Computed values

compound & method & E$_c$(MgSe$_{0.75}$Te$_{0.25}$) - E$_c$(MgSe$_{0.25}$Te$_{0.75}$) [eV] & E$_v$(MgSe$_{0.25}$Te$_{0.75}$) - E$_v$(MgSe$_{0.75}$Te$_{0.25}$) [eV] & calculated band gap E$_g$ of MgSe$_{0.25}$Te$_{0.75}$ [eV] & calculated band gap E$_g$ of MgSe$_{0.75}$Te$_{0.25}$ [eV] \\
\hline
MgSeTe (Te content 75%)/MgSeTe (Te content 25%) heterojunction on a (001) MgSe$_{0.5}$Te$_{0.5}$ substrate & HSE06 with spin–orbit coupling & -0.341 & 0.359 & 2.82 & 2.84 \\